Calculated properties

According to hybrid DFT (HSE06), LuScSe2O6F2 in No. 6 (remark: doubtful: the cell and its end members may not have kept one structure) has an energy of mixing from ScSeO3F and LuSeO3F in the P21/m structure of 13.67 meV/atom.